First-principles data

Compound  Symmetry  System  Theory  Remark  Result
Si(100)-(2×1) with the dangling bond of every dimer atom saturated by one H  -  In atom (bonded to H and 3 Cl) of intact adsorbed InCl3, 0.85 nm⁻² coverage  r²SCAN on r²SCAN+rVV10 geometries  at best metastable, as a reacted form is lower; less sure, as electrons probably drifted into a level that the hole pulls down  Bader charge on core-ionised In, counting the hole's positive charge 1.88 e; adsorbate's uptake of Bader electrons in response to core ionisation (overstates the charge transfer) 0.28
InP  -  In self-interstitial, defect charge of +1  r2SCAN  -  Bader charge of one In atom 0.0 Å from the defect center 0.41 e; q$_{Bader}$(P) averaged over 4 atoms 2.7 Å from the defect center -0.84 e; q$_{Bader}$(In) averaged over 6 atoms 3.1 Å from the defect center 0.81 e; q$_{Bader}$(P) averaged over 5 atoms 4.9 Å from the defect center -0.81 e
clean bixbyite In$_{2}$O$_{3}$(111) surface  -  surface In atom (bonded to 4 O, and to Cl of the adsorbate; 1.0 Å below the adsorbate-free surface's top heavy atom) beside reacted MoO2Cl2 (split into ClMoO2 (on In and O) and Cl (on In)), 0.56 nm⁻² coverage  r²SCAN on r²SCAN+rVV10 geometries  other products may be lower  ground-state q$_{Bader}$(In) 1.84 e; Bader charge on core-ionised In, counting the hole's positive charge 2.25 e
one In atom on free-standing graphene with a single C vacancy  -  where it lands  r²SCAN+rVV10  -  Bader charge of In 0.60 e; Hirshfeld magnetic moment of In 0.01 Bohr magnetons; total magnetisation 1 Bohr magnetons; shortest In-C distance 2.38 angstrom
InGaZnO$_{4}$  P2/m, no. 10  Mg on the Zn site adjacent to a F interstitial defect, row-ordered Ga/Zn, charge state -1  r2SCAN  -  Bader charge of one In atom 3.1 Å from the defect center 1.93 e; Bader charge of one In atom 3.2 Å from the defect center 1.93 e; Bader charge of one Ga atom 3.2 Å from the defect center 1.93 e; Bader charge of one In atom 3.9 Å from the defect center 1.94 e; q$_{Bader}$(O) averaged over 2 atoms 4.4 Å from the defect center -1.31 e; Bader charge of one O atom 5.5 Å from the defect center -1.31 e
TiSi$_{2}$  Fddd, no. 70  vacancy-assisted In migration, substituting for Si, as a complex with a vacant Si site, axes ordered a < b < c  r2SCAN  -  Bader charge on In in the most stable configuration -0.07 e; local magnetic moment on In in the most stable configuration 0.0 Bohr magnetons; relaxation volume in the lowest-energy state 9.5 Å^3; d$_{min}$(In-Ti) in the lowest-energy configuration 2.64 angstrom; d$_{min}$(In-Si) in the lowest-energy configuration 2.73 angstrom
pristine RuAl (110) facet  -  In atom (bonded to 3 C, and to Al and 2 Ru of the surface) of intact adsorbed InMe3, 1.00 nm⁻² coverage  r²SCAN on r²SCAN+rVV10 geometries  at best metastable, as a reacted form is lower  ground-state q$_{Bader}$(In) 0.95 e; Bader charge on core-ionised In, counting the hole's positive charge 1.01 e; adsorbate's uptake of Bader electrons in response to core ionisation (overstates the charge transfer) 0.85
Pt  Fm$\bar{3}$m, no. 225  In substituting for Pt at an intrinsic stacking fault (ISF) on (111)  r2SCAN  -  indium Bader net charge at the nearest site to the fault plane 1.15 e; shortest interatomic distance from In at the site adjacent to the fault plane (closest site) 2.802 angstrom; net atomic charge of In from Bader analysis, far from the fault 1.17 e; nearest-neighbor distance of In far from the fault 2.795 angstrom; ΔV$_{rel}$ at a site remote from the fault plane 3.4 Å^3
indium interstitial in amorphous Al$_{2}$O$_{3}$  -  defect charge 0, energetically preferred site of each cell, arithmetic mean over cells  r2SCAN  a learned potential made the glass  Bader charge of In 0.22 e; total magnetisation 1 Bohr magnetons
1T-TiS$_{2}$ monolayer, free-standing, with one top-side S point vacancy and one In atom  -  initial adsorption site, atom arriving from below  r²SCAN+rVV10  -  Bader charge of In 0.74 e; Hirshfeld magnetic moment of In 0.00 Bohr magnetons; total magnetisation 3 Bohr magnetons; shortest In-S distance 2.84 angstrom
Ta  Im$\bar{3}$m, no. 229  Ta-site In at the energy barrier top for 1/2[1$\bar{1}$1] shear on (110)  r2SCAN  -  indium Bader net charge at the nearest site to the fault plane -0.64 e; shortest interatomic distance from In at the site adjacent to the fault plane (closest site) 2.906 angstrom; net atomic charge of In from Bader analysis, far from the fault -0.65 e; nearest-neighbor distance of In far from the fault 2.946 angstrom; ΔV$_{rel}$ at a site remote from the fault plane 3.0 Å^3
one In atom on free-standing monolayer InSe with one Se vacancy in the upper face  -  where it lands from below  r²SCAN+rVV10  -  Bader charge of In 0.66 e; Hirshfeld magnetic moment of In 0.00 Bohr magnetons; total magnetisation 1 Bohr magnetons; shortest In-Se distance 3.01 angstrom
clean W(110)  -  In atom (in CH3In; bonded to C, and to 4 W of the surface) of reacted InMe3 (split into CH3In (on W) and 2 × CH3 (on W)), 0.88 nm⁻² coverage  r²SCAN on r²SCAN+rVV10 geometries  other products may be lower  ground-state q$_{Bader}$(In) 0.41 e; Bader charge on core-ionised In, counting the hole's positive charge 0.23 e; adsorbate's uptake of Bader electrons in response to core ionisation (overstates the charge transfer) 1.14
an extra In atom in organosilicate glass (SiCOH) with one methyl group to each Si  -  charge +2, mean over cells' lowest sites  r2SCAN  the glass is a bond-switching model  Bader charge of In 1.46 e; total magnetisation 1 Bohr magnetons
Ge  Fd$\bar{3}$m, no. 227  Ge-site In at the (111) ESF, defect charge of -1  r²SCAN (VASP)  -  indium Bader net charge at the nearest site to the fault plane 0.4 e; distance from In on the site closest to the fault plane to its nearest Ge neighbor 2.557 angstrom; off-center displacement of In at the site closest to the fault plane 0.01 angstrom; net atomic charge of In from Bader analysis, far from the fault 0.4 e; smallest indium–germanium separation well away from the fault 2.559 angstrom; distance of the In atom from its ideal site in the bulk-like region far from the fault 0.00 angstrom
TiAl3  I4/mmm  In on Ti's site  r2SCAN  -  Bader charge on In -0.64 e; μ(In) 0.0 Bohr magnetons; Ω$_{rel}$ 9.9 Å^3; minimum In-Al distance 2.80 angstrom